Simulation summary

At the harmonic transition-state theory on optB88-vdW//rev-vdW-DF2 level, the reaction CH<sub>3</sub>C(CH)CH<sub>2</sub>* + O* → CH<sub>3</sub>C(CH)CH* + OH* on the Mo(321) surface (remark: the same calculation in rev-vdW-DF2 missed its lab check on barriers) shows a 200 °C forward rate constant per site at unit coverages, log10(k/s⁻¹) of 2.5, a 300 °C forward rate constant per site at unit coverages, log10(k/s⁻¹) of 4.3, a 400 °C forward rate constant per site at unit coverages, log10(k/s⁻¹) of 5.6 and a log10 of the reverse rate constant in s⁻¹ at 300 °C, per site at unit coverages of 5.0.

At the harmonic transition-state theory on RPBE//rev-vdW-DF2 level, the Langmuir–Hinshelwood step cyclo[CH(O)CHCH<sub>2</sub>CH<sub>2</sub>CHCH](a) + O(a) → cyclo[CH(O)CHCH<sub>2</sub>CHCHCH](a) + OH(a) over Rh(211) shows a 200 °C forward rate constant per site at unit coverages, log10(k/s⁻¹) of 0.8, a 300 °C forward rate constant per site at unit coverages, log10(k/s⁻¹) of 2.9, a 400 °C forward rate constant per site at unit coverages, log10(k/s⁻¹) of 4.4 and a log10 of the reverse rate constant in s⁻¹ at 300 °C, per site at unit coverages of -2.1.

According to harmonic transition-state theory on r2SCAN+rVV10//rev-vdW-DF2, the bond-breaking step NH<sub>2</sub>NH* → NHNH* + H* on fluorine-precovered ruthenium (0001), 9.8 F nm⁻² (cell cross-section 1.02 nm^2) (remark: the same calculation in rev-vdW-DF2 missed its lab check on clean surfaces' barriers) has a log10 k<sub>fwd</sub> (s⁻¹) at 200 °C of -7.7, a log10 k<sub>fwd</sub> (s⁻¹) at 300 °C of -3.9, a log10 k<sub>fwd</sub> (s⁻¹) at 400 °C of -1.2 and a log10 of the reverse rate constant in s⁻¹ at 300 °C, per site at unit coverages of 2.7.

At the harmonic transition-state theory on r2SCAN+rVV10//rev-vdW-DF2 level, the bond scission of adsorbed Ir(CH<sub>2</sub>CHCH<sub>2</sub>)<sub>2</sub> that gives Ir(CH<sub>2</sub>CHCH<sub>2</sub>)(CH<sub>2</sub>CHCH)* and H* on iridium (111) (remark: the same calculation in rev-vdW-DF2 missed its lab check on barriers; the barrier may be far too high, as the path may not begin at the reactant's lowest pose) shows a log10 k<sub>fwd</sub> (s⁻¹) at 200 °C of 7.2, a log10 k<sub>fwd</sub> (s⁻¹) at 300 °C of 8.2, a log10 k<sub>fwd</sub> (s⁻¹) at 400 °C of 9.0 and a log10 of the reverse rate constant in s⁻¹ at 300 °C, per site at unit coverages of 3.2.